r2SCAN+rVV10 gives HfCl4 adsorbed on a full inhibitor layer of bis(dimethylamino)dimethylsilane (bound by SiMe2(NMe2)2 + H* → SiC4H12N* + C2H7N; 1.7 per nm²), less one molecule per cell, on amorphous HfO2 with 6.7 OH per nm² (1.19 nm² cell) (remark: not checked against measurements; one patch of a glass that a learned potential made) an adsorption energy for molecular (undissociated) adsorption, negative if favorable of -2.15 eV.

optB88-vdW//r2SCAN+rVV10 predicts that H2 adsorbed on a full inhibitor layer of 3-hexyne (bound by hexyne → C6H9* + ½ H2; 3.4 per nm²) on bare W(110) surface (cell footprint 1.48 nm²) (remark: r2SCAN+rVV10 missed its lab check on layers' densities and losses) has an adsorption energy for molecular (undissociated) adsorption, negative if favorable of -0.24 eV.

HSE06-D3(BJ)//r2SCAN+rVV10 predicts that HfCl4 adsorbed on a full inhibitor layer of pivalic acid (bound by tBuCOOH + OH* → C5H9O2* + H2O; 2.8 per nm²) on a-SiO2 slab with 4.1 surface OH per nm² (cell footprint 1.45 nm²) (remark: not checked against measurements; one patch of a glass that a learned potential made; the slab has a lower form) has an adsorption energy for molecular (undissociated) adsorption, negative if favorable of -1.17 eV.

ωB97M-V//r2SCAN+rVV10 predicts that 2,2,6,6-tetramethyl-3,5-heptanedione (enol) adsorbed on amorphous Si3N4 surface with 4.3 NH2 nm⁻² and 4.3 NH nm⁻² (cell footprint 2.33 nm²) (remark: not checked against measurements; one patch of a glass that a learned potential made; the slab has a lower form) has an adsorption energy for molecular (undissociated) adsorption, negative if favorable of -0.98 eV.

rev-vdW-DF2//r2SCAN+rVV10 gives bis(ethylcyclopentadienyl)ruthenium adsorbed on a full inhibitor layer of 3-hexyne (bound by hexyne → C6H9* + ½ H2; 2.7 per nm²) on bare Cu(111) (1.48 nm² cell) (remark: not checked against measurements) an adsorption energy for molecular (undissociated) adsorption, negative if favorable of -0.56 eV.

HSE06-D3(BJ)//r2SCAN+rVV10 predicts that HfCl4 adsorbed on a full inhibitor layer of bis(dimethylamino)dimethylsilane (bound by SiMe2(NMe2)2 + H* → SiC4H12N* + C2H7N; 1.8 per nm²) on a-Al2O3 slab with 7.2 surface OH per nm² (cell footprint 1.11 nm²) (remark: not checked against measurements; includes a rearrangement of the surface; one patch of a glass that a learned potential made; the slab has a lower form) has an adsorption energy for molecular (undissociated) adsorption, negative if favorable of -1.61 eV.

optB88-vdW//r2SCAN+rVV10 predicts that NH3 adsorbed on a full inhibitor layer of acetylacetone (enol) (bound by Hacac → C5H7O2* + ½ H2; 2.5 per nm²) on bare Ru(0001) surface (cell footprint 1.57 nm²) (remark: r2SCAN+rVV10 missed its lab check on layers' densities and losses) has an adsorption energy for molecular (undissociated) adsorption, negative if favorable of -0.63 eV.

RPBE//r2SCAN+rVV10 gives MoO2Cl2 adsorbed on TiN(111) capped by 1 ML O in the next-layer N positions, with one in three O bearing H (cell footprint 0.93 nm²) (remark: not checked against measurements; crowded by its periodic images; the adsorbed molecule is an ion) an adsorption energy for molecular (undissociated) adsorption, negative if favorable of -0.03 eV.

r2SCAN+rVV10 gives H2 adsorbed on Mo(110) with a (2×1) overlayer of 0.5 ML O in threefold hollow sites (cell footprint 1.12 nm²) (remark: not checked against measurements) an adsorption energy for molecular (undissociated) adsorption, negative if favorable of -0.11 eV.

r2SCAN+rVV10 gives MoCl5 adsorbed on a full inhibitor layer of butylphosphonic acid (bound by BuPO3H2 + OH* → PC4H10O3* + H2O; 4.7 per nm²), less one molecule per cell, on a-Ta2O5 slab with 4.7 surface OH per nm² (cell footprint 1.27 nm²) (remark: not checked against measurements; includes a rearrangement of the surface; one patch of a glass that a learned potential made; the reference layer relaxed to a lower form; the slab has a lower form) an adsorption energy for molecular (undissociated) adsorption, negative if favorable of -1.28 eV.

rev-vdW-DF2//r2SCAN+rVV10 gives MoO2Cl2 adsorbed on a full inhibitor layer of (dimethylamino)trimethylsilane (bound by SiMe3(NMe2) + H* → SiC3H9* + C2H7N; 2.7 per nm²), less one molecule per cell, on a-MoO3 surface (4.1 OH nm⁻²) representing the native oxide of molybdenum (cell footprint 1.46 nm²) (remark: not checked against measurements; one patch of a glass that a learned potential made) an adsorption energy for molecular (undissociated) adsorption, negative if favorable of -0.75 eV.

optB88-vdW//r2SCAN+rVV10 predicts that H2 adsorbed on a full inhibitor layer of 3-hexyne (bound by hexyne + H* → C6H11*; 2.8 per nm²) on Cu2O(100) with a bridging OH density of 5.6 nm⁻², as a model of the native oxide on Cu (cell footprint 1.43 nm²) (remark: r2SCAN+rVV10 missed its lab check on layers' densities and losses) has an adsorption energy for molecular (undissociated) adsorption, negative if favorable of -0.07 eV.